First-principles data

crystal & space group & case & method & remark & result \\
\hline
amorphous In-Ga oxide (In:Ga = 3:1) & - & O atom (bonded to 4 In at 2.10 to 2.46 Å), defect-free, quenched sample 5 & LAK on r2SCAN geometries & such values missed their lab check; a learned potential made the glass & quadrupole coupling C_Q of ¹⁷O -1.98 MHz \\
Ge & Fd-3m & Fe on Ge's site at the Lomer edge dislocation, Burgers vector 1/2⟨110⟩, line along ⟨110⟩, glide plane (001), core structure: 5/7 ring, one defect per 16.1 Å of line & HSE06 on r2SCAN geometries & the same calculation in r2SCAN missed its lab check in Si; may be much too strong, as the cell's other dislocations add to the shear; an electronic state is unsure; the crystal between the cell's cores is strongly sheared & binding energy to the dislocation (positive if they attract, Fermi level 0.05 eV above the valence band) 0.87 eV; binding energy to the dislocation (positive if they attract, Fermi level 0.14 eV above the valence band) 0.96 eV \\
free-standing Hf0.5Zr0.5O2 slab (parent phase: polar orthorhombic Pca21, orientation: (001), cation layers: 6) & - & polar axis c, Hf and Zr in alternate planes, with 1 × (O replaced by N on the positive face and O replaced by F on the negative face) per 26 Å² cell & one-shot HSE06 on r2SCAN+rVV10 orbitals and geometries & not checked against measurements; rough, as the bare film leaves this phase & energy change from the bare film (per pair of charges put on the faces, taking up HF and NH3 and giving off H2O, negative if favorable) 2.676 eV \\
hexagonal lanthanum sesquioxide & - & (Ge_La–Y_La) defect complex, charge +1, atom: Y with 6 O at 2.23 to 2.48 Å, part of the defect & HSE06 ΔSCF on r2SCAN geometries & such values missed their lab check, which had only other elements & core-level Y 3d binding-energy shift (relative to Y on La's site at charge 0) 0.13 eV \\
amorphous Ga-Zn oxide (Ga:Zn = 5:1) & - & Ga atom (bonded to 4 O; 2.67 Å from the defect) at an O vacancy holding two H (charge 0; as two H on metals; the missing O was bonded to 2 Ga and 1 Zn; nearest metals Ga at 1.7 Å, Ga at 1.9 Å, Zn at 2.0 Å, Ga at 3.0 Å and Ga at 3.2 Å) & LAK on r2SCAN geometries & such values missed their lab check; a learned potential made the glass & quadrupole coupling C_Q of ⁷¹Ga 17.4 MHz \\
Ru2Al3 & I4/mmm & Si on Ru's site & r²SCAN & - & magnetic moment of Si 0 μB; relaxation volume 2.6 Å³; shortest Si-Al distance 2.64 Å; shortest Si-Ru distance 2.64 Å \\
0/−1 couple of [TiCl(OH)3(H2O)2] in water & - & - & ωB97M-V/SMD//B3LYP-D4 with no outer waters and a literature proton hydration energy & this method missed its lab check; the method's mean absolute error on like measurements is 0.49 V & standard reduction potential vs SHE -0.67 V \\
bare (110) face of InP & - & N atom (bonded to 2 C and Hf, and to In of the surface; one of 2 alike) of intact adsorbed Hf(NMe2)4, adsorbate coverage of 0.68 per nm² & HSE06 ΔSCF on r2SCAN+rVV10 geometries & its lab check passed, but had no case like this & core-level N 1s binding energy (from the vacuum level of the adsorbate-free surface, calibrated to one measured line) 403.41 eV \\